Computed values

TeF4 (P212121), electrons by r2SCAN+SOC => thermopower S with 1e+18 carriers/cm³ at 300 K -611 μV K⁻¹, thermopower S with 1e+19 carriers/cm³ at 300 K -415 μV K⁻¹, thermopower S with 1e+20 carriers/cm³ at 300 K -233 μV K⁻¹, thermopower S with 1e+21 carriers/cm³ at 300 K -93 μV K⁻¹